First-principles data

Task: estimate the r2SCAN+rVV10 result for monoclinic intermetallic Sr8NiCu2 (C2/m).
Answer: volume 41.8 Å³ per atom